Crystal & System & Functional & Remark & Result \\
\hline
bare CoSi2(111), ending in a Si-Co-Si trilayer & C atom (in C4F5; bonded to F and 2 C) of reacted hexafluorobutadiene (split into C4F5 (on Co and Si) and F (on Si)), coverage 0.91 per nm² & r2SCAN+rVV10 & other products may be lower & C–F bond length 1.33 angstrom; C-C bond length (min) 1.34 angstrom; longest C–C bond length 1.48 angstrom; height above the topmost non-hydrogen atom of the adsorbate-free surface 2.3 angstrom \\
beta-silicon nitride & C$_\text{i}$ center, total magnetic moment 0 μB for q = +4 and 1 μB for q = +3 & DD-r2SCAN & an unsure charge correction & ΔQ in the one-dimensional configuration coordinate diagram (+4/+3) 1.39 amu^½ Å; maximum ionic displacement between the +4 and +3 charge states 0.24 angstrom \\
one F atom replacing one O atom in amorphous In-Ga-Zn oxide (In:Ga:Zn atomic ratio 10:1:1) & O site with Ga–O = 1.84 Å and In–O = 2.04, 2.14 Å before defect formation & HSE06 (relaxed in HSE06) & a learned potential made the glass; not checked against measurements; one site in one model & V_O filling energy per ½F$_2$ (charge 0 vacant, +1 occupied, ε$_F$ at the CBM, negative if energy is released) -4.01 eV; V_O filling energy per ½F$_2$ (charge +2 vacant, +1 occupied, ε$_F$ at the CBM, negative if energy is released) -3.95 eV \\
Pca2₁ HfO$_2$ with 25% Ce on the cation sites & unstressed, disorder represented by a single Hf$_{24}$Ce$_8$O$_{64}$ quasirandom cell & r2SCAN+rVV10 & - & theoretical density 9.484 g/cm^3; effective polar vibrational mode frequency 272 cm⁻¹ \\